First-principles data

Q: What does r2SCAN+rVV10 give for orthorhombic RbMnPaS3 (No. 63)?
A: The magnetic moment is 0.50 μB per atom.

Q: What does r2SCAN give for Mg5AgIn8 (I-4)?
A: The unscreened plasma energy of free electrons is 4.79 eV, the least unscreened plasma energy over polarisations is 4.54 eV, the lowest plasmon is 11.08 eV, the plasmonic quality −ε1/ε2 at 633 nm is 1.3, the sunlight absorbed by an opaque piece is 18 % and the daylight through a 10 nm film is 14 %.